* HgSnS (space group No. 156): TASK electron effective mass 0.26 m_e
* ordered Na0.75Li0.25O (space group No. 38): DFT-r2SCAN (remark: doubtful: it relaxed to a cell whose proportions differ from the given one's by over 8%) electron effective mass 1.14 m_e
* Ba2PbSi2O7 (space group No. 139), at 10 GPa: DFT-r2SCAN electron effective mass 1.18 m_e
* ordered Be2MgSe0.5Te2.5 (space group No. 8): DFT-PBEsol (remark: doubtful) electron effective mass 0.38 m_e
* HfVO4 (space group C2/m), +2.4% biaxial strain in the (001) plane: DFT-r2SCAN (remark: doubtful) electron effective mass 4.45 m_e
* SrNa2SiTe4 (space group No. 23): WC electron effective mass 0.35 m_e
* SrScAgTe3 (space group No. 12): optPBE-vdW electron effective mass 0.49 m_e
* C2Cl16Si6 (space group No. 2), at 1.5 GPa: DFT (LDA) (remark: doubtful) electron effective mass 1.19 m_e